compound  system  theory  remark  result
bulk diffusion of Si in W  -  r2SCAN meta-GGA  this method missed its lab check  relative stability of substitutional Si (energy above the lowest-energy Si state there) 0.00 eV; energy of the Si–vacancy complex on W sites above the most stable Si configuration there 3.23 eV
Si diffusion along the coincidence interface of Rh(111) with Si-terminated 3C-SiC(111)  near-coincidence 4:3 cell, rotated through 30°, SiC layer under 0.7% and 0.7% in-plane strain  r2SCAN meta-GGA  this method missed its lab check; an idealized interface  relative stability of substitutional Si (energy above the lowest-energy Si state there) 0.00 eV; energy of the Si–vacancy complex on Rh sites above the most stable Si configuration there 1.35 eV; energy of interstitial or interstitialcy Si above the most favourable Si configuration there 2.06 eV